We ran DFT-PBEsol on planar-constrained hexagonal h-GaN with 25% of the cations replaced by Be and 25% by Sn (zero pressure, one Ga24Be12Sn12N48 SQS) (remark: not checked against measurements) and found that its relative energy (wurtzite phase = 0) is 342.6 meV per formula unit.